Calculated properties

With DFT (LDA), we obtain for La2RuBiO6 [Fm-3m, No. 225] a density of electronic states g(E) within roughly 0.2 eV on either side of the Fermi level of 0.461 states/eV per atom and a highest spin moment of any atom of 0.480 Bohr magnetons.
Calculations on GeMoS2Se2 [Cm] (on the lattice of SnMoS2Se2) with rev-vdW-DF2 yield a density of electronic states g(E) within roughly 0.2 eV on either side of the Fermi level of 0.442 states/eV per atom.
Calculations on Al2Cu [I4/mmm, No. 139] (at a pressure of 9 GPa) with DFT-PBEsol yield a density of electronic states g(E) within roughly 0.2 eV on either side of the Fermi level of 0.360 states/eV per atom.
With DFT-PBEsol, we obtain for TiNbN2 [P4/mmm, No. 123] a density of electronic states g(E) within roughly 0.2 eV on either side of the Fermi level of 0.453 states/eV per atom and a mean Fermi velocity ⟨vF⟩ of 8.021 10⁵ m/s.
With DFT-PBE, we obtain for a two-dimensional crystal of TiSeTe (fixed MoSeTe cell) a density of electronic states g(E) within roughly 0.2 eV on either side of the Fermi level of 0.770 states/eV per atom.
Calculations on PtSn4 [Ccce, No. 68] (uniaxial strain ∥ [001]: +1.5%) with DFT-PBE yield a density of electronic states g(E) within roughly 0.2 eV on either side of the Fermi level of 0.306 states/eV per atom.
With DFT-PBE, we obtain for Fe3PtNi3 [R3m, No. 160] ((0001) in-plane biaxial strain of +1.2%) a density of electronic states g(E) within roughly 0.2 eV on either side of the Fermi level of 1.015 states/eV per atom, a spin polarization near the Fermi level of -66.55 %, a highest spin moment of any atom of 2.797 Bohr magnetons and an average in-plane stress (tensile positive) of 3.872 GPa.
With DFT-PBE, we obtain for A15 Ta3Sn ((001) in-plane biaxial strain of +2.4%) a density of electronic states g(E) within roughly 0.2 eV on either side of the Fermi level of 1.033 states/eV per atom, an E_strain of 20.91 meV per atom and an average in-plane stress (tensile positive) of 7.461 GPa.
With DFT-PBE, we obtain for RbGaCuAs2 [P-4m2, No. 115] (at a pressure of 4 GPa) (remark: doubtful) a density of electronic states g(E) within roughly 0.2 eV on either side of the Fermi level of 0.206 states/eV per atom.
Calculations on LaNi2Ge2 [I4/mmm] (on the lattice of LaNi2P2) with WC yield a density of electronic states g(E) within roughly 0.2 eV on either side of the Fermi level of 0.806 states/eV per atom.
With DFT-PBE, we obtain for Bh CoPt a density of electronic states g(E) within roughly 0.2 eV on either side of the Fermi level of 1.014 states/eV per atom, a mean Fermi velocity ⟨vF⟩ of 3.583 10⁵ m/s, a spin polarization near the Fermi level of -66.29 % and a highest spin moment of any atom of 1.919 Bohr magnetons. Measurements on CoPt (CuAuI type, P4/mmm) find an ordered moment of 1.6 μB (for Co, ordered).
With DFT-PBE, we obtain for Be2Ge [Fm-3m, No. 225] a density of electronic states g(E) within roughly 0.2 eV on either side of the Fermi level of 0.097 states/eV per atom.
Calculations on BaCu2PAs [I4mm, No. 107] with DFT-PBEsol yield a density of electronic states g(E) within roughly 0.2 eV on either side of the Fermi level of 0.469 states/eV per atom.
With optB88-vdW, we obtain for MgY4ScIr2 [R-3m, No. 166] a density of electronic states g(E) within roughly 0.2 eV on either side of the Fermi level of 0.825 states/eV per atom.
With DFT-PBEsol, we obtain for MnCoNi6 [P4/mmm, No. 123] (uniaxial strain ∥ [110]: -3%) a density of electronic states g(E) within roughly 0.2 eV on either side of the Fermi level of 1.166 states/eV per atom, a spin polarization near the Fermi level of -59.32 %, a highest spin moment of any atom of 3.173 Bohr magnetons, an E_strain of 9.639 meV per atom and a uniaxial stress σ (positive in tension) of -10.16 GPa.
Calculations on Mn2Ge2Se3Te [Pm] (-2.4% uniaxial strain along [100], other dimensions held) with DFT (LDA) yield a density of electronic states g(E) within roughly 0.2 eV on either side of the Fermi level of 0.378 states/eV per atom, a spin polarization near the Fermi level of -9.23 % and a highest spin moment of any atom of 4.064 Bohr magnetons.
With DFT (LDA), we obtain for CdSiCS [P3m1] a density of electronic states g(E) within roughly 0.2 eV on either side of the Fermi level of 0.421 states/eV per atom and a mean Fermi velocity ⟨vF⟩ of 3.129 10⁵ m/s.
With rev-vdW-DF2, we obtain for GaSb2BN4 [Pmm2] a density of electronic states g(E) within roughly 0.2 eV on either side of the Fermi level of 0.336 states/eV per atom.
Calculations on HfWC2 [R-3m, No. 166] (uniaxial strain ∥ [1-100]: -2%) with DFT-PBE yield a density of electronic states g(E) within roughly 0.2 eV on either side of the Fermi level of 0.275 states/eV per atom, a mean Fermi velocity ⟨vF⟩ of 6.148 10⁵ m/s, an E_strain of 7.032 meV per atom and a uniaxial stress σ (positive in tension) of -9.872 GPa.
Calculations on CaAl2Si2 [P-3m1, No. 164] ((0001) in-plane biaxial strain of +2%) with DFT-PBE yield a density of electronic states g(E) within roughly 0.2 eV on either side of the Fermi level of 0.156 states/eV per atom, an E_strain of 7.820 meV per atom and an average in-plane stress (tensile positive) of 2.904 GPa.
Calculations on Mn2NiCo [C2/m, No. 12] (at a pressure of 7.5 GPa) with AM05 yield a density of electronic states g(E) within roughly 0.2 eV on either side of the Fermi level of 1.562 states/eV per atom and a mean Fermi velocity ⟨vF⟩ of 2.552 10⁵ m/s.
Calculations on BaCuGaP2 [I-4m2] with WC (remark: doubtful) yield a density of electronic states g(E) within roughly 0.2 eV on either side of the Fermi level of 0.111 states/eV per atom.
With PBE+D3, we obtain for orthorhombic Cu2GeSe3 [Imm2] (-1.5% biaxial strain in the (001) plane) a density of electronic states g(E) within roughly 0.2 eV on either side of the Fermi level of 0.137 states/eV per atom.
Calculations on Ti4NbN5 [C2/m] (+1% biaxial strain in the (010) plane) with LAK yield a density of electronic states g(E) within roughly 0.2 eV on either side of the Fermi level of 0.418 states/eV per atom.
With r²SCAN+rVV10, we obtain for TiSe [P6_3/mmc, No. 194] (+2.4% biaxial strain in (0001), no Poisson relaxation) a density of electronic states g(E) within roughly 0.2 eV on either side of the Fermi level of 0.734 states/eV per atom, an E_strain of 14.28 meV per atom and an average in-plane stress (tensile positive) of 5.300 GPa.
Calculations on a two-dimensional crystal of CuSnO2 (isotropic in-plane strain of +2.4%) with DFT-PBEsol yield a density of electronic states g(E) within roughly 0.2 eV on either side of the Fermi level of 0.412 states/eV per atom, an E_strain of 13.57 meV per atom and an average in-plane stress σ2D (+ tensile, − compressive) of 2.524 N/m.
Calculations on CoNiCuSn [P2_1/m, No. 11] with DFT-PBE yield a density of electronic states g(E) within roughly 0.2 eV on either side of the Fermi level of 0.973 states/eV per atom, a spin polarization near the Fermi level of -49.50 % and a highest spin moment of any atom of 1.211 Bohr magnetons.
With DFT-PBE, we obtain for Co3PdSi4 [R3, No. 146] a density of electronic states g(E) within roughly 0.2 eV on either side of the Fermi level of 0.434 states/eV per atom.
With PW91, we obtain for cubic Laves phase HfZn2 a density of electronic states g(E) within roughly 0.2 eV on either side of the Fermi level of 1.127 states/eV per atom.
With r²SCAN+SOC, we obtain for Cu6Ir3Pt [P-6m2] (at 6 GPa) a density of electronic states g(E) within roughly 0.2 eV on either side of the Fermi level of 0.815 states/eV per atom.
With r²SCAN+SOC, we obtain for ThAu [Cmcm] (+0.5% biaxial strain in the (001) plane) a density of electronic states g(E) within roughly 0.2 eV on either side of the Fermi level of 1.011 states/eV per atom and a mean Fermi velocity ⟨vF⟩ of 3.214 10⁵ m/s.
With DFT-r2SCAN, we obtain for V6PtPd [P4/mmm, No. 123] a density of electronic states g(E) within roughly 0.2 eV on either side of the Fermi level of 1.194 states/eV per atom.